Simulation summary

- TMS-functionalized α-cristobalite SiO2(101) with 2.4 O-TMS and 2.4 OH per nm², F atom (bonded to Si of the surface; accepting an H bond from O) of reacted SiF4 (split into CH3F3Si (with CH3 from the slab, with no bond to the surface) and F (on Si)), adsorbate coverage of 0.61 per nm²: r2SCAN ΔSCF on r2SCAN+rVV10 geometries (remark: not checked against measurements; one of several forms of this termination; other products may be lower) core-level F 1s binding-energy shift (relative to F bonded to Si in gaseous SiF4) -2.91 eV, initial-state part of the F 1s shift (relative to F bonded to Si in gaseous SiF4) -1.10 eV, final-state (screening) part of the F 1s shift (relative to F bonded to Si in gaseous SiF4) -1.81 eV
- clean (-111) face of HfO2 in the monoclinic phase, F atom (bonded to C, and to Hf of the surface) of intact adsorbed hexafluoroacetylacetone (enol), adsorbate coverage of 0.76 per nm²: PBEsol ΔSCF on r2SCAN+rVV10 geometries (remark: not checked against measurements; at best metastable, as a reacted form is lower) core-level F 1s binding-energy shift (relative to F bonded to C in gaseous Hhfac, 1.32 Å from its heavy neighbour) -1.51 eV